formula	system	functional	remark	distance from the Au atom to its nearest neighbour, P (charge +1) [Å]	displacement of the Au atom from the lattice site (charge +1) [Å]
GaP (gallium monophosphide)	Au_{Ga}	HSE	this charge state isn't settled	2.36	0.12